Computed values

[SevenNet-0 (machine-learned potential)] AlW2Mo3 (Pm): S-wave velocity of the polycrystalline material = 1.321 km/s, ΘD (elastic) = 178.5 K
[PET-OMat-S (machine-learned potential)] Al4AsP3 (Pm-3m): S-wave velocity of the polycrystalline material = 3.712 km/s, ΘD (elastic) = 479.0 K
[PBE] TiHfS4 (Pc): S-wave velocity of the polycrystalline material = 2.796 km/s, ΘD (elastic) = 350.0 K
[MACE-MPA-0 (machine-learned potential)] Ni2Co6SiGe3 (Pm): S-wave velocity of the polycrystalline material = 2.992 km/s, ΘD (elastic) = 443.7 K
[r²SCAN+D4] Hg2MgCdSTe3 (Pm): S-wave velocity of the polycrystalline material = 1.486 km/s, ΘD (elastic) = 157.0 K
[PET-OMat-S+D3(BJ) (machine-learned potential)] Ca2TiMn2O8 (C2/m): S-wave velocity of the polycrystalline material = 3.846 km/s, ΘD (elastic) = 559.4 K
[PBEsol] AlGaNP (Pmc21): S-wave velocity of the polycrystalline material = 4.128 km/s, ΘD (elastic) = 554.8 K
[PET-OMat-S (machine-learned potential)] Ni3Zn2Pt (C2/m): S-wave velocity of the polycrystalline material = 2.282 km/s, ΘD (elastic) = 328.8 K